First-principles data

Calculations on Cs2SnH4F10 [P21/c] with r²SCAN yield a volume per atom of 15 Å³/atom.
Calculations on Ta4FeGa [P4/mcc] with r²SCAN yield a volume per atom of 16 Å³/atom.
Calculations on Sc4Pd2CuZn [R-3m, No. 166] with r²SCAN yield a volume per atom of 18 Å³/atom.
Calculations on Ba3PdCu [P21/m, No. 11] with r²SCAN yield a volume per atom of 36 Å³/atom.
With r²SCAN+rVV10, we obtain for C15H17NO2 [P-1, No. 2] a volume per atom of 9 Å³/atom.
With r²SCAN, we obtain for Sc6CuAu5 [Cmmm, No. 65] a volume per atom of 19 Å³/atom.
Calculations on K3ScNp2O9 [P-3m1] with r²SCAN yield a volume per atom of 15 Å³/atom.
Calculations on Sr2CaRuO6 [I4/m, No. 87] with r²SCAN yield a volume per atom of 14 Å³/atom.
With r²SCAN, we obtain for Zr2Pt2Ge [P4/mbm, No. 127] a volume per atom of 19 Å³/atom.
With r²SCAN, we obtain for Ca4CuAu3 [Pmm2, No. 25] a volume per atom of 25 Å³/atom.
Calculations on C8H11Cl2O2PPd [P-1] with r²SCAN+rVV10 yield a volume per atom of 11 Å³/atom.
With r²SCAN, we obtain for Ti5Sb3Se [P63/mcm, No. 193] a volume per atom of 18 Å³/atom.
Calculations on UAm6O12 [R-3, No. 148] with r²SCAN yield a volume per atom of 15 Å³/atom.
With r²SCAN+rVV10, we obtain for UTi3S8 [C2/m, No. 12] a volume per atom of 22 Å³/atom.
With r²SCAN, we obtain for Ba5Pt2Sn [I4/mcm, No. 140] a volume per atom of 37 Å³/atom.
Calculations on CuZn2 [Pnma, No. 62] with r²SCAN yield a volume per atom of 13 Å³/atom.
With r²SCAN+rVV10, we obtain for Tl2YInBr6 [R3] a volume per atom of 35 Å³/atom.
With r²SCAN, we obtain for Nb4FeBi2 [I4/mcm, No. 140] a volume per atom of 20 Å³/atom.
With r²SCAN+rVV10, we obtain for NaAgPuCl6 [P-31c] a volume per atom of 26 Å³/atom.
Calculations on TbHI2 [R3m, No. 160] with r²SCAN+rVV10 yield a volume per atom of 27 Å³/atom.
With r²SCAN+rVV10, we obtain for PbZn2Br6 [C2/c, No. 15] a volume per atom of 31 Å³/atom.
Calculations on C7H7NO [P21/c, No. 14] with r²SCAN+rVV10 yield a volume per atom of 9 Å³/atom.
Calculations on C15H16O5 [P-1, No. 2] with r²SCAN+rVV10 yield a volume per atom of 9 Å³/atom.
Calculations on ZnNi2Se3 [P-3m1, No. 164] with r²SCAN yield a volume per atom of 17 Å³/atom.
Calculations on LiMg2Rh [Fm-3m, No. 225] with r²SCAN yield a volume per atom of 16 Å³/atom.
With r²SCAN, we obtain for ScPd7Au4 [P-1, No. 2] a volume per atom of 16 Å³/atom.
Calculations on ordered Cs0.5Na0.5C [Pbcm, No. 57] with r²SCAN yield a volume per atom of 23 Å³/atom.
Calculations on NiRh5Zn2B2 [P4/mbm, No. 127] with r²SCAN yield a volume per atom of 12 Å³/atom.
Calculations on VRuAs [P-62m, No. 189] with r²SCAN yield a volume per atom of 15 Å³/atom.
Calculations on Rb2USnSe4 [P2/m, No. 10] with r²SCAN+rVV10 yield a volume per atom of 32 Å³/atom.
Calculations on K2PrBiS4 [P2/m, No. 10] with r²SCAN+rVV10 yield a volume per atom of 27 Å³/atom.
Calculations on TaCoNi4 [P6/mmm, No. 191] with r²SCAN yield a volume per atom of 12 Å³/atom.